First-principles data

At the r2SCAN + spin-orbit coupling level, SnMn3Ta2 (P63/mmc, hexagonal) shows a mL(Ta) with spins along the a direction of 0.005 Bohr magnetons and a mL(Mn) with spins along the a direction of 0.012 Bohr magnetons.
At the DFT (r2SCAN) level, the 197Au Mössbauer parameters of AuAg4Se2 (Cc, monoclinic) shows a Mössbauer quadrupole splitting of gold of -2.44 mm/s, a Vzz(Au) of -23.0 ×10²¹ V/m² and an Au quadrupolar asymmetry parameter ηQ of 0.12.